compound & system & method & computed gap between filled and empty levels [eV] \\
\hline
shandite (Pb$_{2}$Ni$_{3}$S$_{2}$) & point defect Sb$_{Pb}$ (site 2 of 2), biaxial ε$_{∥}$ = -1.5% on (0001), doping level 1/8 & DFT (PBEsol) & 0.000 \\